First-principles data

We ran GGA-PBEsol on ScRhH (P4/mmm) and found that its magnetization M is 0.00 μ_B/atom.
We ran r²SCAN+rVV10 on BaMo2As2 (Cm) and found that its enthalpy of formation is -0.67 eV per atom.
When AuNbO2Br4 (I4/m) is calculated with r²SCAN+rVV10, the magnetization M is 0.00 μ_B/atom.
When LiMnSe2 (P3m1) is calculated with r²SCAN, the transport spin polarization is 100 %, the ħω_p (minimum over directions) is 1.63 eV, the largest principal plasma frequency is 2.80 eV, the resistivity–MFP product is 28.3 10⁻¹⁶ Ω m², the ρλ along the best axis is 22.3 10⁻¹⁶ Ω m² and the highest ρλ among the transport axes is 62.7 10⁻¹⁶ Ω m².
We ran GW (G₀W₀@r²SCAN) on Cs4BeSb2 (R-3m) and found that its calculated band gap Eg is 2.22 eV.
We ran r²SCAN on HfMoB (Cmcm) and found that its magnetization M is 0.00 μ_B/atom.
We ran r²SCAN on K2TeSe2 (Cmc21) and found that its enthalpy of formation is -0.97 eV per atom.
When ZnTiN2 (I-42d) is calculated with r²SCAN, the electron effective mass m* is 0.75 m_e.
We ran r²SCAN on LuGeF7 (P21/c) (remark: without LO-TO splitting) and found that its highest phonon wavenumber at q = 0 (without LO–TO splitting) is 692 cm^-1.
We ran r²SCAN on MgNi2Si2 (I4/mmm) and found that its V/N is 13.8 Å³/atom.
When Tl4Sn2SiO3(PO4)2 (P21) is calculated with r²SCAN+rVV10, the energy above the convex hull of competing phases is 42 meV per atom.
When BaIr2 (Fd-3m) is calculated with r²SCAN+rVV10, the site magnetic moment (max.) is 0.27 μB, the magnetization is 0.10 T, the magnitude of the spin polarization at the Fermi level is 0.0 % and the min(E_non-FM) − EFM is 6 meV per magnetic atom.
When LuAc2CoO6 (R-3) is calculated with r²SCAN+U, the crystal density is 9.87 g/cm³.
We ran GGA-PBE on LiTi2Al5 (P4/mmm) and found that its magnetization M is 0.00 μ_B/atom.
When LiGe2BrCl2 (P-3m1) is calculated with r²SCAN+D4 (remark: or more), the maximum directional electron effective mass is 50 m_e and the maximum eigenvalue of the hole effective-mass tensor is 50 m_e.
When ThRhAu (P4/nmm) is calculated with phonons alone in PBEsol, at 300 K, the electron mean free path λ (300 K) is 11.3 nm.
When Na3WO3N (Pmn21) is calculated with at 0 K, r²SCAN, the largest component of the clamped Pockels tensor is 3.53 pm/V, the maximum clamped electro-optic figure of merit n³r is 17.7 pm/V and the largest clamped electro-optic figure of merit n³r/ε with ε along the field is 3.24 pm/V.
When double perovskite tricalcium tungstate is calculated with HSE06, of the electrons alone, at long wavelengths, the optical anisotropy Δn is 0.033 and the refractive index n is 1.948.
When LiP4 (C2/m) is calculated with r²SCAN, the magnetization M is 0.00 μ_B/atom.
We ran r²SCAN on SbAsO3 (R3m) and found that its electron effective mass m* is 0.50 m_e.
We ran r²SCAN on CeNi4Ga (Cmmm) and found that its magnetization M is 0.00 μ_B/atom.
We ran HSE06 with spin-orbit coupling on Cd5Se4I2 (P-4m2) and found that its Eg,dir − Eg (HSE06+SOC) is 0.00 eV and its SOC-induced band gap narrowing (HSE06) is 0.22 eV.
We ran r²SCAN+rVV10 on IrTe (P63/mmc) (nonmagnetic calculation) and found that its calculated band gap Eg is 0.00 eV.
When Na5Ir2(HF2)F10 (C2) is calculated with GGA-PBEsol, the calculated min. direct gap is 1.43 eV.
When ordered BaGa1.5Al0.5 (Cm) is calculated with r²SCAN, the V/N is 26.0 Å³/atom.
We ran r²SCAN on barium metaniobate (BaNb2O6) (P4) and found that its high-frequency dielectric constant is 5.03, its wavenumber of the lowest optical phonon at the Γ point is 24 cm^-1 and its wavenumber of the highest vibrational mode at the Brillouin zone center with TO–LO splitting is 919 cm^-1.
We ran r²SCAN on Li4MgSb2 (P3m1) and found that its crystal density is 3.16 g/cm³ and its cohesive energy is 2.55 eV per atom.
When ZnMoN2 (P63mc) is calculated with r²SCAN, the enthalpy of formation is -0.40 eV per atom.
We ran a learned potential, on a structure that the potential relaxed and DFT didn't on RuZn2 (I4/mmm) and found that its equilibrium volume V0 from ML force field relaxation only (no DFT relaxation) is 13.67 Å³/atom, its MLIP formation energy (MLIP-relaxed structure, no DFT relaxation) is 0.008 eV per atom and its MLIP energy above competing phases (MLIP-relaxed structure, no DFT relaxation) is 149 meV per atom.
We ran r²SCAN on Li2In3 (I41/amd) and found that its Ep,mid/Ep,max of the three principal plasma energies is 1.
When LiLuI3 (P6322) is calculated with r²SCAN+rVV10, the enthalpy of formation is -1.25 eV per atom.
We ran a fit to the RPA's screening (on r²SCAN's bands) on Cs2NaAlP2 (Ibam) and found that its range-separation parameter μ is 1.15 Å⁻¹.